Calculated properties

| crystal | case | functional | remark | log k (base 10, k in s⁻¹) for the surface reaction from the adsorbed state at 250 °C |
|---|---|---|---|---|
| methylated amorphous SiO2 (a model of SiOCH), with 2.8 Si-CH3 and 1.4 OH per nm² | reaction O-H* + Ru(EtCp)(dmpd) → O-Ru(dmpd)* + EtCpH (Ru(EtCp)(dmpd) = (2,4-dimethylpentadienyl)(ethylcyclopentadienyl)ruthenium), 1.45 nm² cell, gas at 10 Pa | transition-state theory on rev-vdW-DF2//r²SCAN+rVV10 | this method missed its lab check on sticking probabilities; one patch of a glass that a learned potential made; the slab may have a lower form | -2.9 |
| bare tungsten(110) | reaction Mo(cht)(CO)3 → Mo(cht)(CO)2* + CO* (Mo(cht)(CO)3 = tricarbonyl(cycloheptatriene)molybdenum) at a full inhibitor layer of ethanol (bound by EtOH → C2H5O* + ½ H2; 6.7 per nm²), 1.48 nm² surface unit cell, gas-phase pressure of 10 Pa | transition-state theory on optB88-vdW//r²SCAN+rVV10 | not checked against measurements; a higher saddle may lie on the way; from a constrained structure, not a true saddle; other bonds change too; the inhibitors move aside, over an unknown barrier; the top is only an upper limit; the top may be a constrained point on the way into the layer; with estimated vibrations | -19.2 |
| amorphous HfO₂ surface with an OH density of 6.7 nm⁻² | reaction [C8H17O3P]H* + Hf(NMe2)4 → [C8H17O3P]Hf(NMe2)3* + HNMe2 (Hf(NMe2)4 = tetrakis(dimethylamido)hafnium) at a full inhibitor layer of octylphosphonic acid (bound by OctPO3H2 + OH* → PC8H17O3* + H* + H2O; 5.0 per nm²), less one molecule per cell,, 1.19 nm² surface unit cell, gas-phase pressure of 10 Pa | transition-state theory on ωB97M-V//r²SCAN+rVV10 | not checked against measurements; from a constrained structure, not a true saddle; one patch of a glass that a learned potential made; the reference layer relaxed to a lower form; with estimated vibrations | -32.8 |
| TiN (100), bare | reaction Mo(cht)(CO)3 → C10H7MoO3* + H* (by C-H scission, on the surface's metal atoms; Mo(cht)(CO)3 = tricarbonyl(cycloheptatriene)molybdenum) at a full inhibitor layer of ethanol (bound by EtOH → C2H5O* + ½ H2; 6.7 per nm²), 1.78 nm² surface unit cell, gas-phase pressure of 10 Pa | transition-state theory on optB88-vdW//r²SCAN+rVV10 | not checked against measurements; from a constrained structure, not a true saddle; its electronic state is in doubt; other bonds change too; with estimated vibrations | -20.5 |